According to r²SCAN, AuRhO2 (P63/mmc) has a maximum polar-mode LO frequency ω_LO of 668 cm^-1. According to r²SCAN, ScInSeS (R3m, No. 160) has a static ε_r of 37. At the r2SCAN+rVV10 level, Sr₃TeSe₂ (P3̄m1, No. 164) shows a Sr–Se nearest-neighbor distance of 3.15 Å and a Sr–Te nearest-neighbor distance of 3.28 Å. According to r2SCAN with spin–orbit coupling, electron transport in Ba₂Sr₂As₂O (I4/mmm, No. 139) (remark: The undoped crystal's own electrons and holes change the coefficient by 10 μV/K or more up to 10¹⁸ per cm³ at 900 K, and the second set's often at heavier doping and lower temperature too. Those values hang on the gap, and on giving electrons and holes the same relaxation time. r2SCAN usually makes a gap too narrow. HSE06 gives these bands a gap of 1.07 eV) has a S at carrier concentration 1e+18 cm⁻³ and T = 300 K of -349 uV/K, a S at carrier concentration 1e+19 cm⁻³ and T = 300 K of -166 uV/K and a S at carrier concentration 1e+20 cm⁻³ and T = 300 K of -50 uV/K. According to HSE06 with spin–orbit coupling, electron transport in LaTa₃O₉ (P2₁/m, No. 11) has a peak thermoelectric power factor per relaxation time at 300 K for a thermopower magnitude of 100 μV/K or more of 8.7 ×10¹⁰ W/(m K² s). According to r²SCAN, CuAlCr4Se8 (F-43m) has a Cu RMS displacement per axis at 298 K of 0.104 Å, an Al RMS displacement per axis at 298 K of 0.084 Å, a Cr RMS displacement per axis at 298 K of 0.079 Å and a Se RMS displacement per axis at 298 K of 0.082 Å. At the r2SCAN+rVV10 level, Rb2PtTe2 (Immm) (at 300 K) shows a median velocity of phonons carrying heat along the worst-conducting direction of 1.0 km/s and a median lifetime of phonons carrying heat along the worst-conducting direction of 13 ps. According to r2SCAN+rVV10, Cu₂BeSiTe₄ (I4̄2m, No. 121) has a maximum phonon wavenumber of 475 cm^-1, a zone-center wavenumber ν_LO of the highest longitudinal mode of 475 cm^-1, a centroid of the phonon DOS of 183 cm^-1, a Debye temperature from the first moment of the phonon density of states of 351 K, a largest phonon band gap of 115 cm^-1 and a phonon zero-point energy E_ZP of 34.1 meV per atom.